At the GGA-PBEsol level, monoclinic AgHg2GaSe3S [Cm] shows a bulk modulus of 56 GPa.
At the PET-OMat-S (machine-learned potential) level, Ti2PdCu2Zn2 [R-3m] shows a bulk modulus of 123 GPa.
According to GGA-PBEsol, tetragonal IrPt4Pd3 [I4/mmm] has a bulk modulus of 267 GPa.
According to GGA-PBEsol, cubic Rb2LiLuCl6 [Fm-3m] has a bulk modulus of 24 GPa.